tetragonal FrLiTe (space group P4/nmm) by HSE06 → a 5.073 angstrom, c 8.519 angstrom, density 5.416 g/cm3, avg. NN distance rNN 3.221 angstrom, Li–neighbour distance averaged over the 4 closest atoms 2.912 angstrom
monoclinic La₃Pd₄Ge₄ (space group C2/m), bismuth incorporated on the germanium sublattice (BiGe) (5-fold site), 1 in 12 by r²SCAN → a 6.193 angstrom, unit-cell parameter b 25.15 angstrom, c 4.315 angstrom, avg. dopant–NN distance (5 neighbors) 2.775 angstrom, per-atom volume change ΔV/V0 2.222 %
Sr3LaPt8 (space group Cm) by r²SCAN → a 9.586 angstrom, unit-cell parameter b 5.535 angstrom, c 9.563 angstrom
rhombohedral InSe, beryllium incorporated on the selenium sublattice (BeSe) (site 1 of 2), 1 in 14 by r²SCAN+D3(BJ) → a 4.043 angstrom, c 25.08 angstrom, avg. dopant–NN distance (3 neighbors) 2.449 angstrom, per-atom volume change ΔV/V0 -0.258 %